DFT results

With HSE, we obtain for Os at the Hf position (OsHf) in m-HfO₂ (M_tot = 3 μ_B at q = +1, M_tot = 2 μ_B at q = 0) (remark: the host also self-traps holes; such barriers missed their lab check, and real ones can be far lower) a classical hole trapping barrier from configuration-coordinate potential energy curves, defect charge 0 before capture of 1.15 eV and a hole capture barrier from Marcus theory (initial charge state 0) of 1.00 eV.
With DD-r2SCAN, we obtain for a Ga vacancy defect (VGa) in beta-Ga₂O₃ (Ga site surrounded by 4 O atoms averaging 1.84 Å away, m_tot(q = +1) = 2 μB, m_tot(q = 0) = 1 μB) (remark: the same atoms are lower as another defect; one charge is never the lowest (negative U); the host also self-traps holes; from an extrapolated curve; such barriers missed their lab check, and real ones can be far lower) a classical hole trapping barrier from configuration-coordinate potential energy curves, defect charge 0 before capture of 0.27 eV.
Calculations on an interstitial Ir atom (Irᵢ) in 4H-SiC (M_tot = 1 μ_B at q = +2, M_tot = 0 μ_B at q = +1, metastable state at q = +1) with HISS (remark: one charge is never the lowest (negative U); a lower electronic state was found; such barriers missed their lab check, and real ones can be far lower) yield a classical hole trapping barrier from configuration-coordinate potential energy curves, defect charge +1 before capture of 0.87 eV and a hole capture barrier from Marcus theory (initial charge state +1) of 0.43 eV.
Calculations on As on Si's site next to a vacancy of Si in diamond cubic Si [Fd-3m] (net spin 0 μB at charge +1 and 1 μB at charge 0) with HISS (remark: such barriers missed their lab check, and real ones can be far lower) yield a classical hole trapping barrier from configuration-coordinate potential energy curves, defect charge 0 before capture of 0.04 eV and a hole capture barrier from Marcus theory (initial charge state 0) of 0.02 eV.
Calculations on the Ge-vacancy pair (GeSi–VN) in beta-Si₃N₄ (N site type: 3 × Si at mean 1.73 Å, spin polarization 0 μB at q = +1 and 1 μB at q = 0, metastable minimum used for q = +1) with DD-r2SCAN (remark: from an extrapolated curve; such barriers missed their lab check, and real ones can be far lower) yield a ΔE_b for electron capture, q = +1 (classical, from potential energy curves along the configuration coordinate) of 1.26 eV.
Calculations on Cr at the Zr position (CrZr) in m-ZrO₂ (M_tot = 0 μ_B at q = +2, M_tot = 1 μ_B at q = +1) with DD-r2SCAN (remark: the same atoms are lower as another defect; the spin is unsure; a lower electronic state was found; the host also self-traps holes; such barriers missed their lab check, and real ones can be far lower) yield a classical hole trapping barrier from configuration-coordinate potential energy curves, defect charge +1 before capture of 0.08 eV and a hole capture barrier from Marcus theory (initial charge state +1) of 0.07 eV.
With r²SCAN, we obtain for Hf on Si's site next to interstitial H in alpha-quartz SiO2 [P3221] (net spin 1 μB at charge 0 and 0 μB at charge -1, in a metastable form at charge -1) (remark: one charge is never the lowest (negative U); one vibration describes it poorly; such barriers missed their lab check, and real ones can be far lower) a ΔE_b for electron capture, q = 0 (classical, from potential energy curves along the configuration coordinate) of 0.23 eV, a Marcus barrier for electron capture in charge state 0 of 0.14 eV, a classical hole trapping barrier from configuration-coordinate potential energy curves, defect charge -1 before capture of 1.06 eV and a hole capture barrier from Marcus theory (initial charge state -1) of 0.36 eV.
Calculations on Ir at the Ga position (IrGa) in Ga1 N1 (M_tot = 2 μ_B at q = 0, M_tot = 3 μ_B at q = -1) with DD-r2SCAN (remark: such barriers missed their lab check, and real ones can be far lower) yield a ΔE_b for electron capture, q = 0 (classical, from potential energy curves along the configuration coordinate) of 0.03 eV, a Marcus barrier for electron capture in charge state 0 of 0.03 eV and a hole capture barrier from Marcus theory (initial charge state -1) of 1.48 eV.
Calculations on Sn on In's site next to a vacancy of O in InGaZnO4 [P2/m] (with its cations ordered, on the In site with 6 O neighbours at a mean 2.19 Å and the O site with 1 Ga + 3 In neighbours at a mean 2.15 Å, net spin 0 μB at charge +3 and 1 μB at charge +2, in a metastable form at charge +2) with HSE (remark: one charge is never the lowest (negative U); the pair isn't bound at some charges; one vibration describes it poorly; from an extrapolated curve; such barriers missed their lab check, and real ones can be far lower) yield a ΔE_b for electron capture, q = +3 (classical, from potential energy curves along the configuration coordinate) of 0.06 eV, a Marcus barrier for electron capture in charge state +3 of 0.05 eV and a hole capture barrier from Marcus theory (initial charge state +2) of 0.49 eV.